DFT results

PBEsol on HSE06 geometries predicts that an O vacancy with added 2 H (charge +2; 5.1 Å into the amorphous InGaZnO4 from the interface; nearest its centre are H at 1.3 Å, H at 1.4 Å and O at 1.8 Å) in a stack of amorphous HfO2 on amorphous InGaZnO4 (remark: atoms' shifts narrowly missed their lab check; one small model of the interface; includes a wider rearrangement of the stack; the passivant doesn't stay bonded at the defect) has a defect-induced initial-state Zn 2p core-level shift for one atom 2.6 Å from the defect center of 0.58 eV, a defect-induced initial-state Ga 2p core-level shift for one atom 2.9 Å from the defect center of 0.55 eV, a defect-induced initial-state O 1s core-level shift for one atom 3.2 Å from the defect center of 0.37 eV, a defect-induced initial-state In 3d core-level shift for one atom 3.3 Å from the defect center of 0.71 eV, a defect-induced initial-state O 1s core-level shift for one atom 3.3 Å from the defect center of 0.25 eV and a defect-induced initial-state Zn 2p core-level shift for one atom 3.5 Å from the defect center of 0.36 eV.